Simulation summary

| compound | symmetry | theory | result |
|---|---|---|---|
| SnTe₂Y₃ | C2/c | r2SCAN+rVV10 | states at the Fermi level per eV per atom of its element (Y 4d) 0.51; states at the Fermi level per eV per atom of its element (Sn 5s) 0.003; states at the Fermi level per eV per atom of its element (Sn 5p) 0.12; states at the Fermi level per eV per atom of its element (Te 5s) 0.003; states at the Fermi level per eV per atom of its element (Te 5p) 0.058 |
| NaHg(SO4)F | C2/c | r2SCAN | distance to the next valence band 0.16 eV |
| AlAu₄Ba | C2/m | r2SCAN | plasma frequency 3.88 eV; rms Fermi velocity 6.64 ×10⁵ m/s; resistivity times mean free path 23.0 ×10⁻¹⁶ Ω m²; lowest plasma frequency 3.55 eV; highest plasma frequency 4.12 eV; resistivity times mean free path along best axis 21.9 ×10⁻¹⁶ Ω m² |
| Pt₂SnTe₃ | P3̄m1 | r2SCAN+rVV10 | electrons per atom (filled shells, Te 5s) 1.8; band centre from the Fermi level (filled shells, Te 5s) -12.15 eV; electrons per atom (filled shells, Te 5p) 4.1; band centre from the Fermi level (filled shells, Te 5p) -4.03 eV |
| Na2PaS3 | C2/m | r2SCAN | volume 23.7 Å³/atom |
| KAsBrF3 | P-1 | r2SCAN | electrons per atom (filled shells, Br 4p) 5.6; band centre from the valence band top (filled shells, Br 4p) -0.67 eV; electrons per atom (filled shells, F 2p) 5.6; band centre from the valence band top (filled shells, F 2p) -4.71 eV |
| CuF3 | R-3c | r2SCAN | elastic constant (C11) 95.5 GPa; elastic constant (C12) -7.3 GPa; elastic constant (C13) 45.4 GPa; elastic constant (C33) 140 GPa; elastic constant (C44) 72.3 GPa; elastic constant (C14) -31.0 GPa |
| TcZr₂ | Cmcm | r2SCAN | plasma frequency 4.72 eV; rms Fermi velocity 5.03 ×10⁵ m/s; resistivity times mean free path 11.9 ×10⁻¹⁶ Ω m²; lowest plasma frequency 3.51 eV; highest plasma frequency 5.22 eV; resistivity times mean free path along best axis 9.60 ×10⁻¹⁶ Ω m² |
| TlNbB2O6 | Pna21 | r2SCAN | electrons per atom (filled shells, Tl 6s) 1.9; band centre from the valence band top (filled shells, Tl 6s) -2.21 eV; electrons per atom (filled shells, Tl 6p) 0.4; band centre from the valence band top (filled shells, Tl 6p) -2.44 eV; electrons per atom (filled shells, Nb 4d) 2.6; band centre from the valence band top (filled shells, Nb 4d) -3.53 eV |
| AlNi₁₂Sb₃ | P4/mmm | r2SCAN | states at the Fermi level 0.54 per eV per atom |
| CoF₆Li₂Ni | R3 | r2SCAN+U shifted to the HSE06 gap | onset of direct absorption at 1 per μm 6.28 eV; calculated onset above band gap 1.10 eV; onset of direct absorption at 10 per μm 6.41 eV; direct absorption at 589 nm 0.00 per μm; efficiency of an ideal solar cell 0.5 μm thick by direct absorption 0.0 % |
| PuSe₄Tl | P4/nbm | r2SCAN+rVV10 | energy above hull 21 meV/atom; cohesive energy 3.76 eV/atom; density 7.81 g/cm³; formation energy with spin-orbit coupling -0.904 eV/atom |